{"compound": "gaseous MgH", "system": "name: magnesium monohydride", "method": "ωB97M-V//ωB97X-D3(BJ)", "Mg 3s share of the orbital emptied by vertical ionization [%]": 57, "H 1s share of the orbital emptied by vertical ionization [%]": 28, "share of the orbital emptied by vertical ionization that lies outside the free atoms' occupied shells [%]": 14, "root-mean-square radius of the orbital emptied by vertical ionization [Å]": 1.9}